DFT results

hexagonal AlIrMg (P6̄2m) | r2SCAN meta-GGA (remark: metallic, and in good metals electrons carry most of the heat) | bulk over shear modulus: 3.10 | longitudinal sound speed: 4.74 km/s | transverse sound speed: 2.25 km/s | mean sound speed: 2.53 km/s | Debye temperature: 298 K | minimum lattice thermal conductivity: 0.80 W/(m K)
trigonal Ba₃O₂S (P3̄m1) | r2SCAN meta-GGA | bulk over shear modulus: 2.06 | longitudinal sound speed: 4.35 km/s | transverse sound speed: 2.36 km/s | mean sound speed: 2.64 km/s | Debye temperature: 269 K | minimum lattice thermal conductivity: 0.60 W/(m K)
triclinic V₂P₃O₁₁ (P1̄) | r²SCAN+U | bulk over shear modulus: 1.72 | longitudinal sound speed: 7.03 km/s | transverse sound speed: 4.02 km/s | mean sound speed: 4.47 km/s | Debye temperature: 576 K | minimum lattice thermal conductivity: 1.6 W/(m K)
rhombohedral SnNiF₆ (R3̄) | r²SCAN+U | bulk over shear modulus: 0.96 | longitudinal sound speed: 3.93 km/s | transverse sound speed: 2.60 km/s | mean sound speed: 2.84 km/s | Debye temperature: 360 K | minimum lattice thermal conductivity: 0.92 W/(m K)
rhombohedral OsLi₄H₆ (R3̄c) | r2SCAN meta-GGA | bulk over shear modulus: 0.79 | longitudinal sound speed: 3.63 km/s | transverse sound speed: 2.49 km/s | mean sound speed: 2.71 km/s | Debye temperature: 390 K | minimum lattice thermal conductivity: 1.1 W/(m K)
orthorhombic SmCsSiS₄ (P2₁2₁2₁) | r²SCAN+rVV10 | bulk over shear modulus: 1.86 | longitudinal sound speed: 3.44 km/s | transverse sound speed: 1.93 km/s | mean sound speed: 2.14 km/s | Debye temperature: 213 K | minimum lattice thermal conductivity: 0.45 W/(m K)
ScMgAgAu (F-43m) | r2SCAN meta-GGA (remark: metallic, and in good metals electrons carry most of the heat) | bulk over shear modulus: 2.58 | longitudinal sound speed: 4.13 km/s | transverse sound speed: 2.09 km/s | mean sound speed: 2.34 km/s | Debye temperature: 263 K | minimum lattice thermal conductivity: 0.66 W/(m K)
face-centered cubic krypton | r²SCAN+rVV10 | bulk over shear modulus: 1.66 | longitudinal sound speed: 1.57 km/s | transverse sound speed: 0.91 km/s | mean sound speed: 1.01 km/s | Debye temperature: 86 K | minimum lattice thermal conductivity: 0.15 W/(m K); vs lab value: Debye temperature = 72 K (solid, low-temperature value)
orthorhombic PrAsTe (Pnma) | r²SCAN+rVV10 | bulk over shear modulus: 1.58 | longitudinal sound speed: 4.23 km/s | transverse sound speed: 2.48 km/s | mean sound speed: 2.75 km/s | Debye temperature: 271 K | minimum lattice thermal conductivity: 0.56 W/(m K)
tetragonal Ga₄ZnAg₃Ba₂ (P4̄m2) | r2SCAN meta-GGA (remark: metallic, and in good metals electrons carry most of the heat) | bulk over shear modulus: 2.91 | longitudinal sound speed: 3.42 km/s | transverse sound speed: 1.66 km/s | mean sound speed: 1.87 km/s | Debye temperature: 195 K | minimum lattice thermal conductivity: 0.46 W/(m K)
trigonal ordered Ba₁.₅Ca₀.₅CoO₄ (P3̄m1) | r²SCAN+U | bulk over shear modulus: 2.46 | longitudinal sound speed: 4.91 km/s | transverse sound speed: 2.52 km/s | mean sound speed: 2.83 km/s | Debye temperature: 332 K | minimum lattice thermal conductivity: 0.86 W/(m K)
Ba2LaWO6 (P21/c) | r²SCAN+U | bulk over shear modulus: 2.96 | longitudinal sound speed: 5.11 km/s | transverse sound speed: 2.47 km/s | mean sound speed: 2.77 km/s | Debye temperature: 327 K | minimum lattice thermal conductivity: 0.88 W/(m K)
Ruddlesden-Popper Fe₂La₂BaO₇ | r²SCAN+U | bulk over shear modulus: 1.99 | longitudinal sound speed: 6.37 km/s | transverse sound speed: 3.49 km/s | mean sound speed: 3.89 km/s | Debye temperature: 487 K | minimum lattice thermal conductivity: 1.3 W/(m K)
tetragonal PdFeZr₂Sb₂ (I4̄2d) | r2SCAN meta-GGA | bulk over shear modulus: 2.03 | longitudinal sound speed: 5.31 km/s | transverse sound speed: 2.90 km/s | mean sound speed: 3.23 km/s | Debye temperature: 354 K | minimum lattice thermal conductivity: 0.84 W/(m K)
BaSr3Te4 (Pm-3m) | r²SCAN+rVV10 | bulk over shear modulus: 1.63 | longitudinal sound speed: 3.63 km/s | transverse sound speed: 2.11 km/s | mean sound speed: 2.34 km/s | Debye temperature: 206 K | minimum lattice thermal conductivity: 0.38 W/(m K)
orthorhombic Mg₆CaSr₅ (Immm) | r2SCAN meta-GGA (remark: metallic, and in good metals electrons carry most of the heat) | bulk over shear modulus: 1.66 | longitudinal sound speed: 4.01 km/s | transverse sound speed: 2.32 km/s | mean sound speed: 2.58 km/s | Debye temperature: 232 K | minimum lattice thermal conductivity: 0.44 W/(m K)
monoclinic sodium aluminium diphosphate (P2₁/c) | r2SCAN meta-GGA | bulk over shear modulus: 1.54 | longitudinal sound speed: 7.70 km/s | transverse sound speed: 4.55 km/s | mean sound speed: 5.04 km/s | Debye temperature: 676 K | minimum lattice thermal conductivity: 1.9 W/(m K)
tetragonal RuCo₃ (I4/mmm) | r2SCAN meta-GGA (remark: metallic, and in good metals electrons carry most of the heat) | bulk over shear modulus: 2.58 | longitudinal sound speed: 5.75 km/s | transverse sound speed: 2.91 km/s | mean sound speed: 3.26 km/s | Debye temperature: 425 K | minimum lattice thermal conductivity: 1.2 W/(m K)
cubic SnCuLi₂ (F4̄3m) | r2SCAN meta-GGA (remark: metallic, and in good metals electrons carry most of the heat) | bulk over shear modulus: 1.59 | longitudinal sound speed: 4.48 km/s | transverse sound speed: 2.62 km/s | mean sound speed: 2.91 km/s | Debye temperature: 349 K | minimum lattice thermal conductivity: 0.88 W/(m K)
V4MoCr3 (Pmmm) | r2SCAN meta-GGA (remark: metallic, and in good metals electrons carry most of the heat) | bulk over shear modulus: 1.95 | longitudinal sound speed: 5.61 km/s | transverse sound speed: 3.10 km/s | mean sound speed: 3.45 km/s | Debye temperature: 436 K | minimum lattice thermal conductivity: 1.2 W/(m K)
cubic FeNi₂S₄ (Fd3̄m) | r2SCAN meta-GGA (remark: metallic, and in good metals electrons carry most of the heat) | bulk over shear modulus: 2.36 | longitudinal sound speed: 5.57 km/s | transverse sound speed: 2.90 km/s | mean sound speed: 3.25 km/s | Debye temperature: 384 K | minimum lattice thermal conductivity: 1.0 W/(m K)
tetragonal RhCrTi₂ (P4/mmm) | r2SCAN meta-GGA (remark: metallic, and in good metals electrons carry most of the heat) | bulk over shear modulus: 2.16 | longitudinal sound speed: 6.12 km/s | transverse sound speed: 3.28 km/s | mean sound speed: 3.66 km/s | Debye temperature: 448 K | minimum lattice thermal conductivity: 1.2 W/(m K)
trigonal VMgTeO₆ (P3̄1c) | r2SCAN meta-GGA | bulk over shear modulus: 1.86 | longitudinal sound speed: 6.64 km/s | transverse sound speed: 3.72 km/s | mean sound speed: 4.14 km/s | Debye temperature: 554 K | minimum lattice thermal conductivity: 1.6 W/(m K)
orthorhombic Ag₃CuCa₄ (Pmm2) | r2SCAN meta-GGA (remark: metallic, and in good metals electrons carry most of the heat) | bulk over shear modulus: 2.38 | longitudinal sound speed: 3.73 km/s | transverse sound speed: 1.93 km/s | mean sound speed: 2.16 km/s | Debye temperature: 217 K | minimum lattice thermal conductivity: 0.48 W/(m K)